crystal & symmetry & functional & result \\
\hline
Mn5Fe4O12 & P-1 & r2SCAN+U & density-of-states mass of conduction electrons 3.9 m_0; effective DOS N$_c$ (T = 300 K) 2e+20 per cm³; energy distance to the next-lowest conduction band with the same spin orientation 0.03 eV; absolute energy difference between the majority- and minority-spin conduction band edges 1.91 eV; effective mass of holes 5.4 m_0; valence-band density-of-states effective mass 4.6 m_0 \\
Mg2RuH6 & Fm-3m & r2SCAN meta-GGA & density-of-states mass of conduction electrons 2.4 m_0; effective DOS N$_c$ (T = 300 K) 9.1e+19 per cm³; gap to the next-higher conduction band 2.39 eV; effective mass of holes 8.7 m_0; valence-band density-of-states effective mass 37 m_0; valence band effective density of states N$_v$ at 300 K 5.7e+21 per cm³ \\